Calculated properties

(100) Ag$_{2}$SnSTe$_{2}$ surface (space group Cmc2$_{1}$, no. 36), 6.6 Å thick by HSE06 → ionisation energy 5.84 eV